DFT results

- ordered Zr₀.₇₅Ti₀.₂₅O₂ [I4̄2m]: r2SCAN depth of the hole polaron level 1.48 eV, self-trapped hole (STH) binding energy 0.44 eV, O-centered hole polaron level depth 1.48 eV
- Y₂Ra₂O₅ [Pbam]: r2SCAN depth of the hole polaron level 1.48 eV, self-trapped hole (STH) binding energy 0.56 eV
- YB3O6 [C2/c]: r2SCAN+rVV10 depth of the hole polaron level 2.23 eV, self-trapped hole (STH) binding energy 0.739 eV
- NaKSi₂O₅ [P2₁/c]: r2SCAN depth of the hole polaron level 2.58 eV, self-trapped hole (STH) binding energy 1.16 eV
- tribarium silicate [I4/mcm]: r2SCAN depth of the hole polaron level 1.25 eV, self-trapped hole (STH) binding energy 0.50 eV
- Al₂Ge₂O₇ [C2/c]: r2SCAN depth of the hole polaron level 2.99 eV, self-trapped hole (STH) binding energy 0.996 eV
- ε-VO(PO4) [Cc]: r2SCAN depth of the hole polaron level 1.48 eV, self-trapped hole (STH) binding energy 0.47 eV, O-centered hole polaron level depth 1.48 eV
- LiLaC₂O₆ [C2/c]: r2SCAN+rVV10 depth of the hole polaron level 2.25 eV, self-trapped hole (STH) binding energy 0.91 eV
- Sn₂Ti₃O₁₀ [Cmm2]: r2SCAN depth of the hole polaron level 1.03 eV, self-trapped hole (STH) binding energy 0.21 eV, O-centered hole polaron level depth 1.03 eV
- La₃N₂Cl₃ [Cmcm]: r2SCAN+rVV10 depth of the hole polaron level 0.62 eV, self-trapped hole (STH) binding energy 0.235 eV
- orthorhombic LuAP: r2SCAN depth of the hole polaron level 1.22 eV, self-trapped hole (STH) binding energy 0.465 eV
- Ba2Cd(BO3)2 [C2/m]: r2SCAN depth of the hole polaron level 1.84 eV, self-trapped hole (STH) binding energy 0.644 eV